Simulation summary

K2Pb2S3 [I213] by r2SCAN+rVV10 => mean Bader charge (K) 0.79 e, mean Bader charge (Pb) 0.92 e, mean Bader charge (S) -1.14 e
KGeAsTe3 [P21/m] by r2SCAN+rVV10 => mean Bader charge (K) 0.79 e, mean Bader charge (Ge) 0.28 e, mean Bader charge (As) 0.31 e, mean Bader charge (Te) -0.46 e
SrLa2F8 [Cm] by r²SCAN => mean Bader charge (Sr) 1.75 e, mean Bader charge (La) 2.37 e, mean Bader charge (F) -0.81 e
Sc2Ru3Ga [R-3m] by r²SCAN => mean Bader charge (Sc) 1.55 e, mean Bader charge (Ru) -0.99 e, mean Bader charge (Ga) -0.13 e
Zr4PtCu3 [Pmm2] by r²SCAN => mean Bader charge (Zr) 1.45 e, mean Bader charge (Pt) -1.98 e, mean Bader charge (Cu) -1.27 e
Ba8RhP3I4 [R-3m] by r2SCAN+rVV10 => mean Bader charge (Ba) 1.31 e, mean Bader charge (Rh) -1.61 e, mean Bader charge (P) -1.87 e, mean Bader charge (I) -0.82 e
CsNbS6 [Cc] by r2SCAN+rVV10 => mean Bader charge (Cs) 0.84 e, mean Bader charge (Nb) 1.90 e, mean Bader charge (S) -0.46 e
Zr2PdH2 [I4/mmm] by r²SCAN => mean Bader charge (Zr) 1.54 e, mean Bader charge (Pd) -1.59 e, mean Bader charge (H) -0.74 e
scheelite-type NH4ReO4 by r2SCAN+rVV10 => mean Bader charge (N) -1.18 e, mean Bader charge (H) 0.51 e, mean Bader charge (Re) 2.95 e, mean Bader charge (O) -0.95 e
KTlCu2F6 [I422] by r2SCAN+U => mean Bader charge (K) 0.90 e, mean Bader charge (Tl) 0.89 e, mean Bader charge (Cu) 1.43 e, mean Bader charge (F) -0.77 e
La2Pd4As3P [P-4m2] by r²SCAN => mean Bader charge (La) 1.65 e, mean Bader charge (Pd) -0.40 e, mean Bader charge (As) -0.41 e, mean Bader charge (P) -0.48 e
Tl2Cu(CO3)2 [P21/c] by r2SCAN+U => mean Bader charge (Tl) 0.81 e, mean Bader charge (Cu) 1.22 e, mean Bader charge (C) 2.34 e, mean Bader charge (O) -1.26 e
Pb2B2S5 [P41212] by r²SCAN => mean Bader charge (Pb) 1.11 e, mean Bader charge (B) 1.64 e, mean Bader charge (S) -1.10 e
Ba2LaTaO6 [P21/c] by r²SCAN => mean Bader charge (Ba) 1.58 e, mean Bader charge (La) 2.10 e, mean Bader charge (Ta) 3.00 e, mean Bader charge (O) -1.38 e
LiSr2Pt4Si3 [P-4m2] by r²SCAN => mean Bader charge (Li) 0.85 e, mean Bader charge (Sr) 1.41 e, mean Bader charge (Pt) -1.44 e, mean Bader charge (Si) 0.70 e
CsNiHfS3 [Cmcm] by r²SCAN => mean Bader charge (Cs) 0.82 e, mean Bader charge (Ni) 0.48 e, mean Bader charge (Hf) 2.19 e, mean Bader charge (S) -1.16 e
Sc2AlN [C2/c] by r²SCAN => mean Bader charge (Sc) 1.58 e, mean Bader charge (Al) -1.19 e, mean Bader charge (N) -1.98 e
Pd12Sn3As [P4/mmm] by r²SCAN => mean Bader charge (Pd) -0.23 e, mean Bader charge (Sn) 0.87 e, mean Bader charge (As) 0.16 e
Hf2Zr3Ni2 [C2/m] by r²SCAN => mean Bader charge (Hf) 0.70 e, mean Bader charge (Zr) 0.82 e, mean Bader charge (Ni) -1.93 e
La2MgAg3Ga4 [P-4m2] by r²SCAN => mean Bader charge (La) 1.53 e, mean Bader charge (Mg) 1.46 e, mean Bader charge (Ag) -0.84 e, mean Bader charge (Ga) -0.50 e
Y2NbNi9 [P4/mmm] by r²SCAN => mean Bader charge (Y) 1.50 e, mean Bader charge (Nb) 1.25 e, mean Bader charge (Ni) -0.47 e
SrHfTeO6 [P-31c] by r²SCAN => mean Bader charge (Sr) 1.72 e, mean Bader charge (Hf) 2.71 e, mean Bader charge (Te) 3.43 e, mean Bader charge (O) -1.31 e
fischesserite (Ag3AuSe2) by r²SCAN => mean Bader charge (Ag) 0.35 e, mean Bader charge (Au) -0.10 e, mean Bader charge (Se) -0.47 e
Zr2Te3 [C2/c] by r2SCAN+rVV10 => mean Bader charge (Zr) 1.61 e, mean Bader charge (Te) -1.07 e
Ca5Ga4 [C2/m] by r²SCAN => mean Bader charge (Ca) 1.30 e, mean Bader charge (Ga) -1.63 e
SrRhCuSb2 [P4/nmm] by r²SCAN => mean Bader charge (Sr) 1.42 e, mean Bader charge (Rh) -0.88 e, mean Bader charge (Cu) -0.09 e, mean Bader charge (Sb) -0.23 e
Ba4RhI4 [C2/m] by r2SCAN+rVV10 => mean Bader charge (Ba) 1.27 e, mean Bader charge (Rh) -1.91 e, mean Bader charge (I) -0.79 e
Re2O7 [P212121] by r2SCAN+rVV10 => mean Bader charge (Re) 3.03 e, mean Bader charge (O) -0.86 e
Mn5Al [Cmmm] by r²SCAN => mean Bader charge (Mn) -0.12 e, mean Bader charge (Al) 0.60 e
Mg14MnBi [Amm2] by r²SCAN => mean Bader charge (Mn) -2.88 e, mean Bader charge (Bi) -2.23 e
ordered Ba0.5Ca0.5Mg [P4/mmm] by r²SCAN => mean Bader charge (Ba) 0.89 e, mean Bader charge (Ca) 1.19 e, mean Bader charge (Mg) -1.04 e
Y5HfRh6 [Immm] by r²SCAN => mean Bader charge (Y) 1.61 e, mean Bader charge (Hf) 1.62 e, mean Bader charge (Rh) -1.61 e